Crystal, Symmetry, System, Method, Calculated band gap E_g [eV], measured
Mn3Ir2Al3, P-6m2, +2% uniaxial strain along [0001], PBE, 0.00, -
HfN (hafnium nitride), P63/mmc, +2.4% uniaxial strain along [0001], PBEsol, 0.00, "unstrained HfN (Fm-3m): band gap = 0 eV (a metal, no gap)"